ωB97M-V//ωB97X-D3(BJ) gives the gas-phase dissociation P(NMe2)2⁺ → P(NMe2)⁺ + NMe2 (remark: not checked against measurements) a dissociation energy at 0 K of 4.17 eV.
RPBE//rev-vdW-DF2 predicts that I loss from SiCl2I* to give SiCl2* and I* on the Si-terminated (210) facet of TiSi (axis convention b < c < a) (remark: not checked against measurements) has a reaction energy (each species adsorbed separately) of 0.13 eV.